isolated Ta adatom on Os(0001) / r²SCAN+rVV10 / shortest distance to an Os atom at the transition state of the lowest-barrier hop 2.38 angstrom / adatom z coordinate at the saddle point of the easiest hop, with the clean surface's topmost atom at z = 0 1.88 angstrom / Bader partial charge at the lowest-barrier hop's transition state 0.95 e / abs(ms) of the adatom from Hirshfeld partitioning, saddle point of the lowest-barrier hop 0.00 Bohr magnetons